DFT results

We ran GGA-PBE on a sheet of Ta3PtS8 and found that its formation energy is -0.8 eV/atom.